Simulation summary

* LaAu₂GaSn(1 0 0) surface [P4/nmm, #129], 4.5 Å thick film: hybrid DFT (HSE06) (remark: doubtful: it includes the strain energy of another functional's geometry) surface formation energy 0.97 J m⁻²
* YCu₄P₂(0 0 1) surface [P4₂/mnm, #136], 9.4 Å thick film: DFT (r2SCAN) surface formation energy 1.34 J m⁻²
* Mg2Zn2Se3Te [Cm], (010) surface, 8.3 Å film: DFT (r2SCAN) surface formation energy 0.42 J m⁻²
* BaCaPb(1 0 1) surface [P4/nmm, #129], 13.3 Å thick film: DFT (r2SCAN) surface formation energy 0.83 J m⁻²
* pyrite-type palladium dinitride(0 0 1) surface, 9.7 Å thick film: HISS (remark: doubtful: it includes the strain energy of another functional's geometry) surface formation energy -2.87 J m⁻²
* AuCuNi3Sn2 [Cm], (010) surface, 3.9 Å film: hybrid DFT (HSE06) (remark: doubtful: it includes the strain energy of another functional's geometry) surface formation energy 1.10 J m⁻²
* Ti3VCo4 [P4/mmm], (110) surface, 8.3 Å film: DFT (r2SCAN) (remark: doubtful) surface formation energy 2.37 J m⁻²
* Ag3GaAl2 [Pmmn], (010) surface, 13.1 Å film: PET-OMAD-S (machine-learned potential) surface formation energy 1.10 J m⁻²